Calculated properties

With r²SCAN, we obtain for a Ga atom (bonded to 4 O; 3.33 Å from the defect) at an O vacancy (charge +2; the missing O was bonded to 1 In and 2 Ga; nearest metals Ga at 1.9 Å, Ga at 2.0 Å, In at 2.4 Å, Ga at 3.3 Å and Ga at 3.5 Å) in low-density amorphous InGaZnO4 (4.75 g/cm³) (remark: such values missed their lab check; a learned potential made the glass) a ⁷¹Ga C_Q of 6.9 MHz and a quadrupolar asymmetry parameter ηQ of 0.78.